r²SCAN run on one additional F atom incorporated in an amorphous W4N matrix, single cell, highest saddle point on the lowest-barrier percolation path, W neighbors at 2.03, 2.05 and 2.38 Å (remark: a learned potential made the glass) finished: imaginary local-mode frequency of F with the host fixed, lowest of three = 169 cm^-1, rigid-host ν_vib(F) for the middle of the three modes = 215 cm^-1, highest of the three local vibrational mode (LVM) frequencies of F in the frozen host = 573 cm^-1